Calculated properties

r2SCAN+DMFT at 600 K with a fixed double counting, paramagnetic, with an assumed rate for phonons predicts that B6Co21Ge2 (space group Fm-3m, no. 225) has a resistivity at 600 K by DMFT of 80 μΩ cm.